## W(C$_2$H$_5$)F$_4$(a) → W(C$_2$H$_5$)F$_3$(a) + F(a) on the W(110) facet
r2SCAN+rVV10//rev-vdW-DF2 results
remark: the same calculation in rev-vdW-DF2 missed its lab check; no saddle, as the path falls straight to the products
maximum energy along the proposed reaction path, relative to the adsorbed reactant: 0.02 eV

## C at the Σ5 (210)[001] symmetric tilt grain boundary in fcc Rh, 1.24 solute atoms per nm²
RPBE results
remark: the same calculation in r2SCAN missed its lab check
strongest-binding-site segregation energy, relative to the most stable site in bulk Rh (negative if bound): -0.89 eV

## Cu replacing W at the coincidence heterointerface of the tetragonal polymorph of WSi$_2$, (110) face, and the Ti-terminated (111) face of TiN, one solute atom per 0.71 nm², matched at 4:9 surface cells, rotated by 0.2°, TiN strained by 1.2% and 0.4%
r2SCAN meta-GGA results
remark: not checked against measurements; an idealized interface, with no sites tried inside the TiN; the conductor would break within itself first
segregation energy at the TiN fracture surface relative to substitutional solute in bulk WSi$_2$ (negative if favourable): -1.71 eV

## the gas-phase reaction Sb(NMe2)3 → SbH(NMe2)2 + MeN=CH2
transition-state theory on PBE0-D3(BJ) results
remark: not checked against measurements
log10 of the high-pressure-limit rate constant in s⁻¹ at 200 °C: -11.8
log10 of the high-pressure-limit rate constant in s⁻¹ at 300 °C: -7.4
log10 of the high-pressure-limit rate constant in s⁻¹ at 400 °C: -4.3

## Al at an Ta site in a-TaC, mean over sites
PBEsol on r2SCAN geometries results
remark: not checked against measurements; a learned potential made the glass; some hops don't start from their lowest state; some hops end in hardly any well; sites were chosen for an easy hop of the host's atom
jump barrier into an adjacent tantalum vacancy: 0.18 eV

## electron-attachment-induced dissociation of gaseous IF into I⁻ and a neutral fluorine atom
PBE0-D3(BJ)//ωB97X-D3(BJ) results
remark: not checked against measurements
minimum energy thermochemically required for the reaction at 0 K: -0.35 eV

## freestanding anatase-phase (I41/amd) TiO$_2$ nanosheet with (101) faces and 4 cation layers, 2×1 cell, with 2 H2O taken up on each face per 39 Å² cell
r2SCAN on r2SCAN+rVV10 geometries results
remark: not checked against measurements; sensitive to the arrangement of H
magnitude of the vacuum-level step across the film: 0.01 eV

## reaction Ru(CH3)Cp(CO)2(g) + 16 O3(g) → Ru(s) + 6 CO2(g) + 2 CO(g) + 16 O2(g) + 4 H2O(g)
ωB97M(2) with measured sublimation enthalpies results
remark: the same calculation in ωB97M-V missed its lab check
enthalpy of reaction at 298 K: -63.37 eV

## (110) face of GaP with no adsorbed species, recoil ejection of P from the surface, kick along the outward normal to the P atom, which has 3 P-Ga bonds to the surface and lies 0.01 Å below the highest atom, 1.25 nm² cell at 0 K
r2SCAN molecular dynamics results
remark: not checked against measurements
outward kinetic energy of the emitted phosphorus atom far from the surface, estimated for a recoil of 8.15 eV: 0.65 eV
outward kinetic energy of the emitted phosphorus atom far from the surface, estimated for a recoil of 9.064 eV: 1.88 eV

## antipolar HfO$_2$ (orthorhombic, Pbca, No. 61) with site occupancies of 12.5% Nb (cation) and 6.25% N (anion), stress-free, one quasi-random Hf28Nb4O60N4 cell
DFT (PBEsol) results
remark: not checked against measurements
ΔE relative to the polar Pca2_1 phase: -2.9 meV per formula unit

## the reaction CCCHCCHO* → CCCHCCO* + H* on Cu(111)
optB88-vdW//rev-vdW-DF2 results
remark: not checked against measurements
reaction energy at infinite separation of the adsorbed species: 0.57 eV

## Si(100)-(2×1) with two Cl atoms per dimer, one at each end, C atom (in C6H10; bonded to 2 H and 2 C; one of 2 alike) of reacted 3-hexyne (turned into C6H10Cl (with Cl from the slab, on Si)), coverage 0.85 per nm²
HSE06 ΔSCF on r2SCAN+rVV10 geometries results
remark: not checked against measurements; other products may be lower
core-level C 1s binding-energy shift (relative to C bonded to 2 H and 2 C in gaseous hexyne): -1.20 eV

## OH-terminated amorphous SiO$_2$ (4.1 OH nm⁻²), reaction triazole → C2H2N3* + H* (by N-H scission, opening one of the surface's Si-O bonds; triazole = 1,2,4-triazole), 1.45 nm² cell, gas at 10 Pa
transition-state theory on optB88-vdW//r2SCAN+rVV10 results
remark: r2SCAN+rVV10 missed its lab check on sticking probabilities; one patch of a glass that a learned potential made; the product can fall back, so it assumes a further step that takes 1 s; the slab has a lower form; with estimated vibrations
log10 of the site-normalized net reaction rate in s⁻¹ at 150 °C, with competing channels neglected: -15.9
log10 of the site-normalized net reaction rate in s⁻¹ at 250 °C, with competing channels neglected: -14.2
log10 of the site-normalized net reaction rate in s⁻¹ at 350 °C, with competing channels neglected: -14.3
log10 of the site-normalized net reaction rate in s⁻¹ at 450 °C, with competing channels neglected: -14.4

## molybdenum in Im$\bar{3}$m, under a constant hydrostatic tension of 2 GPa, in tension along [111], other stresses relaxed, stress and strain counted from the hydrostatic state
DFT (PBEsol) results
true stress at 1% tensile strain: 2.69 GPa
true stress at 2.5% tensile strain: 6.35 GPa
true stress at 5% tensile strain: 11.5 GPa
true stress at 7.5% tensile strain: 15.9 GPa
true stress at 10% tensile strain: 19.7 GPa
true stress at 12.5% tensile strain: 22.5 GPa

## OH-terminated amorphous HfO$_2$ (6.7 OH nm⁻²), tetrakis(dimethylamido)hafnium adsorbed on a full inhibitor layer of bis(dimethylamino)dimethylsilane (bound by SiMe2(NMe2)2 + H* → SiC4H12N* + C2H7N; 1.7 per nm²), less one molecule per cell,, 1.19 nm² cell
optB88-vdW//r2SCAN+rVV10 results
remark: not checked against measurements; one patch of a glass that a learned potential made
adsorption energy for molecular (undissociated) adsorption, negative if favourable: -1.71 eV

## zinc(II) sulfide in F$\bar{4}$3m, intrinsic stacking fault on (111), repeated every 44 Å
TASK on r2SCAN geometries results
remark: not checked against measurements; a shift away from the gap comes only from the repetition
calculated bandgap narrowing: -0.009 eV
valence band edge shift with respect to the perfect crystal: 0.004 eV
CBM shift relative to the perfect crystal: 0.014 eV

## pseudomorphic Au/TiN(111) with a clean, Ti-terminated substrate
RPBE results
remark: the same calculation in r2SCAN+rVV10 missed its lab check on wetting; the slab's magnetism may be an artefact
per-atom energy of deposited monolayer 1 relative to the unstrained bulk metal (negative if the film wets the substrate): -1.02 eV
energy change per atom on transferring metal from its unstrained bulk to monolayer 2: -0.12 eV
energy change per atom on transferring metal from its unstrained bulk to monolayer 3: 0.06 eV
areal energy cost of depositing the first monolayer from the bulk metal (negative if favorable): -2.12 J/m²
adsorption energy per atom of the first monolayer, free-atom reference (positive = exothermic): 3.48 eV

## Σ9 (221)[1-10] symmetric tilt grain boundary in fluorite NiSi2
r2SCAN meta-GGA results
minimum Ni–Ni separation: 3.22 Å
minimum Ni-Si distance: 2.21 Å
minimum Si–Si separation: 2.32 Å

## SiF$_4$* dissociation to SiF$_3$* + F* on Si-terminated PtSi(011) (cell axes ordered b < a < c)
harmonic transition-state theory on RPBE//rev-vdW-DF2 results
remark: the reactant is unbound in this method, so this means little
decadic logarithm of the forward rate coefficient in s⁻¹ at 200 °C: 0.7
decadic logarithm of the forward rate coefficient in s⁻¹ at 300 °C: 2.6
decadic logarithm of the forward rate coefficient in s⁻¹ at 400 °C: 3.9

## amorphous In-Ga-Zn oxide (In:Ga:Zn = 10:1:1), O atom (bonded to 3 In and 1 Ga; 3.67 Å from the defect) at interstitial H (charge -1; as a hydroxyl; nearest metals Ga at 2.4 Å, In at 2.4 Å, Zn at 2.6 Å, In at 2.8 Å and In at 3.1 Å)
r2SCAN meta-GGA results
remark: not checked against measurements; a learned potential made the glass; metals trap two of the electrons, and in HSE06 such forms are almost never as stable as charge +1; includes a lasting rearrangement of the glass; without the cell's charged background, about 0.2 eV higher per unit of positive charge; with the core hole its sign may differ
O 1s binding energy shift in the initial-state approximation, relative to the O mean in the pristine film: 0.28 eV
defect-induced initial-state shift in the O 1s binding energy of the same atom: -0.15 eV

## aluminium nitride, C at an interstitial site, charge +4, C3v symmetry, local vibrational mode: the highest of 2, 2-fold degenerate
r2SCAN meta-GGA results
proportion of the vibrational mode's kinetic energy localised on the carbon of the defect: 0.70
highest single-atom kinetic energy fraction of the mode among 3 N neighbors at 1.38 Å from the defect C atom: 0.08
fractional contribution to the mode's kinetic energy from the 2nd largest contributor of 3 nitrogen atoms 1.38 Å from the defect's carbon: 0.08
kinetic energy distribution (KED) fraction for the 3rd most contributing of 3 N atoms located 1.38 Å from the defect C: 0.08

## H interstitial in amorphous In-Ga-Zn-O (In:Ga:Zn = 4:1:1), charge -1, as a hydroxyl whose O is bonded to In at 2.16 Å, Zn at 2.21 Å, In at 2.40 Å, with the next O 1.52 Å from H
r2SCAN meta-GGA results
remark: a learned potential made the glass; this method's wavenumbers just missed their lab check
harmonic vibrational frequency of the O-H stretch: 2920 cm-1
oxygen–hydrogen bond length: 1.002 Å
H Bader charge: 0.62 e

## bond cleavage in gaseous SnH(OH)3⁻ yielding Sn(OH)3⁻ and a neutral H atom
ωB97M-V//ωB97X-D3(BJ) results
remark: not checked against measurements
energy change on dissociation at 0 K: 0.63 eV

## Pca21 HfO$_2$(001) capacitor with SrO-terminated SrVO$_3$(001) electrodes under short-circuit boundary conditions, 8 cation planes thick, cubic perovskite SrVO3 strained to fit the film, abrupt single-domain model, polarization counted from cubic fluorite
r2SCAN+rVV10 results
remark: the same calculation in HSE06 missed its lab check; the electrode is strained by up to 7.2%; sensitive to spin
E$_C$ − E$_F$ at the interface that the polarisation points away from: 2.04 eV
electron SBH at the interface on the head side of the polarization vector: 2.55 eV
p-type Schottky barrier with polarisation pointing away from the interface: 2.99 eV
hole barrier height for polarization directed toward the interface: 2.48 eV